Simulation summary

formula	theory	remark	result
coherently strained Hf film on bare TiN(100)	DFT (PBEsol)	the same calculation in r2SCAN+rVV10 missed its lab check on wetting	incremental formation energy per atom of layer 1 vs. unstrained bulk metal (negative values indicate wetting) 0.16 eV; layer 2 addition energy per atom, relative to the equilibrium bulk metal -0.01 eV; layer 3 addition energy per atom, relative to the equilibrium bulk metal 0.06 eV; change in surface free energy from the first ML at 0 K, with the metal chemical potential set to the bulk metal 0.29 J/m²; −E_ads per atom for the first monolayer, relative to free atoms (positive = bound) 6.90 eV
Cu lattice-matched in-plane to an Ni(100) substrate	RPBE	the same calculation in r2SCAN+rVV10 missed its lab check on wetting	incremental formation energy per atom of layer 1 vs. unstrained bulk metal (negative values indicate wetting) -0.23 eV; layer 2 addition energy per atom, relative to the equilibrium bulk metal 0.01 eV; layer 3 addition energy per atom, relative to the equilibrium bulk metal 0.00 eV; change in surface free energy from the first ML at 0 K, with the metal chemical potential set to the bulk metal -0.58 J/m²; −E_ads per atom for the first monolayer, relative to free atoms (positive = bound) 3.27 eV; energy per atom to bury the first monolayer beneath the top substrate layer 0.40 eV
W lattice-matched in-plane to an Zn(0001) substrate	rev-vdW-DF2	the same calculation in r2SCAN+rVV10 missed its lab check on wetting	incremental formation energy per atom of layer 1 vs. unstrained bulk metal (negative values indicate wetting) 1.71 eV; layer 2 addition energy per atom, relative to the equilibrium bulk metal 0.61 eV; layer 3 addition energy per atom, relative to the equilibrium bulk metal 0.71 eV; change in surface free energy from the first ML at 0 K, with the metal chemical potential set to the bulk metal 4.59 J/m²; −E_ads per atom for the first monolayer, relative to free atoms (positive = bound) 7.02 eV; energy per atom to bury the first monolayer beneath the top substrate layer -0.55 eV
Ni lattice-matched in-plane to an Ir(111) substrate	r2SCAN+rVV10	this method missed its lab check on wetting	incremental formation energy per atom of layer 1 vs. unstrained bulk metal (negative values indicate wetting) 0.04 eV; layer 2 addition energy per atom, relative to the equilibrium bulk metal 0.11 eV; layer 3 addition energy per atom, relative to the equilibrium bulk metal 0.25 eV; change in surface free energy from the first ML at 0 K, with the metal chemical potential set to the bulk metal 0.11 J/m²; −E_ads per atom for the first monolayer, relative to free atoms (positive = bound) 4.81 eV; energy per atom to bury the first monolayer beneath the top substrate layer -0.10 eV
V lattice-matched in-plane to an Mo(110) substrate	rev-vdW-DF2	the same calculation in r2SCAN+rVV10 missed its lab check on wetting	incremental formation energy per atom of layer 1 vs. unstrained bulk metal (negative values indicate wetting) -0.18 eV; layer 2 addition energy per atom, relative to the equilibrium bulk metal -0.10 eV; layer 3 addition energy per atom, relative to the equilibrium bulk metal -0.03 eV; change in surface free energy from the first ML at 0 K, with the metal chemical potential set to the bulk metal -0.41 J/m²; energy per atom to bury the first monolayer beneath the top substrate layer -0.17 eV
Pd lattice-matched in-plane to an Ag(111) substrate	rev-vdW-DF2	the same calculation in r2SCAN+rVV10 missed its lab check on wetting	incremental formation energy per atom of layer 1 vs. unstrained bulk metal (negative values indicate wetting) 0.20 eV; layer 2 addition energy per atom, relative to the equilibrium bulk metal 0.17 eV; layer 3 addition energy per atom, relative to the equilibrium bulk metal 0.04 eV; change in surface free energy from the first ML at 0 K, with the metal chemical potential set to the bulk metal 0.43 J/m²; −E_ads per atom for the first monolayer, relative to free atoms (positive = bound) 3.83 eV; energy per atom to bury the first monolayer beneath the top substrate layer -0.31 eV
Ir lattice-matched in-plane to an Pt(111) substrate	r2SCAN+rVV10	this method missed its lab check on wetting; the slab's magnetism may be an artefact	incremental formation energy per atom of layer 1 vs. unstrained bulk metal (negative values indicate wetting) 0.60 eV; layer 2 addition energy per atom, relative to the equilibrium bulk metal -0.09 eV; layer 3 addition energy per atom, relative to the equilibrium bulk metal 0.00 eV; change in surface free energy from the first ML at 0 K, with the metal chemical potential set to the bulk metal 1.43 J/m²; −E_ads per atom for the first monolayer, relative to free atoms (positive = bound) 6.98 eV; energy per atom to bury the first monolayer beneath the top substrate layer -0.41 eV
Au lattice-matched in-plane to an Al(111) substrate	r2SCAN+rVV10	this method missed its lab check on wetting	incremental formation energy per atom of layer 1 vs. unstrained bulk metal (negative values indicate wetting) -0.23 eV; layer 2 addition energy per atom, relative to the equilibrium bulk metal -0.01 eV; layer 3 addition energy per atom, relative to the equilibrium bulk metal 0.06 eV; change in surface free energy from the first ML at 0 K, with the metal chemical potential set to the bulk metal -0.55 J/m²; −E_ads per atom for the first monolayer, relative to free atoms (positive = bound) 4.05 eV; energy per atom to bury the first monolayer beneath the top substrate layer -0.02 eV
Pt lattice-matched in-plane to an Al(110) substrate	RPBE	the same calculation in r2SCAN+rVV10 missed its lab check on wetting; the first layer mixes with or tears the substrate; includes a change of the substrate itself	incremental formation energy per atom of layer 1 vs. unstrained bulk metal (negative values indicate wetting) -2.08 eV; change in surface free energy from the first ML at 0 K, with the metal chemical potential set to the bulk metal -2.85 J/m²; −E_ads per atom for the first monolayer, relative to free atoms (positive = bound) 6.91 eV
pseudomorphic Ta overlayer on bare TiN(111)-Ti	rev-vdW-DF2	the same calculation in r2SCAN+rVV10 missed its lab check on wetting; the slab's magnetism may be an artefact	incremental formation energy per atom of layer 1 vs. unstrained bulk metal (negative values indicate wetting) 0.24 eV; layer 2 addition energy per atom, relative to the equilibrium bulk metal 0.02 eV; layer 3 addition energy per atom, relative to the equilibrium bulk metal 0.11 eV; change in surface free energy from the first ML at 0 K, with the metal chemical potential set to the bulk metal 0.50 J/m²; −E_ads per atom for the first monolayer, relative to free atoms (positive = bound) 8.01 eV
pseudomorphic Os on Mo(100)	r2SCAN+rVV10	this method missed its lab check on wetting; the slab's magnetism may be an artefact	incremental formation energy per atom of layer 1 vs. unstrained bulk metal (negative values indicate wetting) 0.04 eV; layer 2 addition energy per atom, relative to the equilibrium bulk metal 1.19 eV; layer 3 addition energy per atom, relative to the equilibrium bulk metal 0.86 eV; change in surface free energy from the first ML at 0 K, with the metal chemical potential set to the bulk metal 0.07 J/m²; −E_ads per atom for the first monolayer, relative to free atoms (positive = bound) 8.52 eV; energy per atom to bury the first monolayer beneath the top substrate layer 0.40 eV
Hf lattice-matched in-plane to an Mg(0001) substrate	rev-vdW-DF2	the same calculation in r2SCAN+rVV10 missed its lab check on wetting	incremental formation energy per atom of layer 1 vs. unstrained bulk metal (negative values indicate wetting) 1.02 eV; layer 2 addition energy per atom, relative to the equilibrium bulk metal -0.29 eV; layer 3 addition energy per atom, relative to the equilibrium bulk metal 0.08 eV; change in surface free energy from the first ML at 0 K, with the metal chemical potential set to the bulk metal 1.85 J/m²; −E_ads per atom for the first monolayer, relative to free atoms (positive = bound) 5.47 eV; energy per atom to bury the first monolayer beneath the top substrate layer -0.54 eV